First-principles data

At the GGA-PBE level, the ordered LiTa0.5Nb0.5O3 (11-20) surface (space group R-3, #148) (5.2 Å thick layer) (remark: doubtful: the cells may differ in a second way, such as a distortion that only some of them made, so their differences needn't come from the stated change) shows an ionization potential of 6.64 eV.

At the r²SCAN level, NbWO4 (space group Cmmm) shows an electronic density of states near the Fermi level (within about 0.2 eV) of 0.495 states/eV per atom.

According to GGA-PBE, LiPSe2 (space group Cc) has an effective mass of electrons of 0.40 m0.

According to HSEsol, the YSc2In2N5 (100) surface (space group C2/m, #12) (14.0 Å thick layer) (remark: doubtful: the gap is so narrow that the bands may be crossed or inverted) has a calculated energy gap of 0.14 eV.